DFT results

Compound	Space group	Functional	Result
Na2MgCrH6	P4/mmm	r2SCAN meta-GGA	atomic volume 10.6 Å³/atom
hexagonal Co₃W₂Si	P6₃/mmc, no. 194	r2SCAN meta-GGA	mean Bader basin volume V_Bader of W 14.2 Å³; mean Bader basin volume V_Bader of Co 10.6 Å³; mean Bader basin volume V_Bader of Si 10.7 Å³
rhombohedral MgTl₂GeCl₆	R-3, no. 148	r2SCAN+rVV10	mean atoms-in-molecules (AIM) charge on Tl 0.79 e; mean atoms-in-molecules (AIM) charge on Mg 1.74 e; mean atoms-in-molecules (AIM) charge on Ge 1.23 e; mean atoms-in-molecules (AIM) charge on Cl -0.76 e
tetragonal Ru₂EuAs₂	I4/mmm, no. 139	r2SCAN meta-GGA	optical dielectric constant (real part, 633 nm) 5.1; Im(ε) at 633 nm 15
tetragonal Zn₄Dy₈Ba₅O₂₁	I4/m, no. 87	r2SCAN meta-GGA	splitting of the top two valence bands 0.01 eV
In5Sn2Bi5	C2/m	r2SCAN+rVV10	interband part of Im ε(ω) at a photon energy of 3 eV 11; interband part of Im ε(ω) at a photon energy of 5 eV 2.5
monoclinic PaBeBa₂S₅	P2₁, no. 4	r2SCAN+rVV10	electron band mass 0.77 m₀
orthorhombic TiTe (titanium monotelluride)	Pnma, no. 62	r2SCAN meta-GGA	size of the spin moment per titanium atom with spin-orbit interaction included 1.08 μ_B
orthorhombic MnRb₂Br₃Cl	Ama2, no. 40	r2SCAN+U+rVV10	density of states effective mass for electrons 0.24 m₀; conduction band effective density of states Nc at 300 K 3e+18 cm⁻³; spacing of the two lowest conduction bands in the spin channel of the CBM 1.30 eV; exchange splitting between the conduction band minima of the two spin channels 0.31 eV; hole effective mass 7.3 m₀; density of states effective mass of holes 4.0 m₀
tetragonal PdRuZr₂	P4/mmm, no. 123	r2SCAN meta-GGA	shear modulus G 44.9 GPa; Young's modulus 124 GPa; Poisson's ratio 0.38; theoretical density 9.02 g/cm3; incompressibility K 168 GPa; universal anisotropy factor AU 0.18
tetragonal AlZn₃Ni₄	P4/mmm, no. 123	r2SCAN meta-GGA	absorption cross section per unit volume of a small sphere in water from 400 to 700 nm 25 μm²/μm³; absorption cross section per unit volume of a small sphere in water from 700 to 1350 nm 5.7 μm²/μm³
Ca2Pd6InB	C2/m	r2SCAN meta-GGA	resistivity–mean free path product along the worst axis 23.5 ×10⁻¹⁶ Ω m²
tetragonal In₃PdRh₂	P4/mmm, no. 123	r2SCAN meta-GGA	450 nm reflectance 41 %; 550 nm reflectance 43 %; 633 nm reflectance 50 %; 650 nm reflectance 51 %
C7H10ClN	Pca21	r2SCAN+rVV10 shifted to the HSE06 gap	index of refraction for a-polarized light (589 nm) 1.85; b-axis refractive index at 589 nm 1.79; refractive index along the c axis at 589 nm 1.68
La6SiP2Te3	C2/m	r2SCAN+rVV10	enthalpy of formation -1.74 eV per atom
monoclinic Bi₃Y₆SbSe₂	C2/m, no. 12	r2SCAN+rVV10	minimum Y–Se interatomic distance 2.98 Å; minimum Y–Sb interatomic distance 3.03 Å; minimum Y–Bi interatomic distance 3.07 Å